Calculated properties

Within DFT-LDA, the (100) surface of D023 HfAl3 [I4/mmm] (9.8 Å film) is found to have a DOS within ~0.2 eV of EF of 0.380 states/eV per atom.